Calculated properties

| crystal | case | functional | remark | result |
|---|---|---|---|---|
| clean W(110) | HfCl4 adsorbed on a full inhibitor layer of acetic acid (bound by AcOH → C2H3O2* + ½ H2; 7.4 per nm²), 1.48 nm² cell, gas at 10 Pa | transition-state theory on optB88-vdW//r2SCAN+rVV10 | not checked against measurements; with estimated vibrations | log10 of the equilibrium fractional coverage by the intact molecule, ignoring reactions (250 °C) -5.1 |
| amorphous SiO₂ film surface with an areal OH density of 4.1/nm² | WCl5 adsorbed on a full inhibitor layer of bis(dimethylamino)dimethylsilane (bound by SiMe2(NMe2)2 + H* → SiC4H12N* + C2H7N; 2.1 per nm²), 1.45 nm² cell, gas at 10 Pa | transition-state theory on r2SCAN+rVV10 | not checked against measurements; one patch of a glass that a learned potential made; the slab has a lower form; with estimated vibrations | log10 of the equilibrium fractional coverage by the intact molecule, ignoring reactions (400 °C) -5.6 |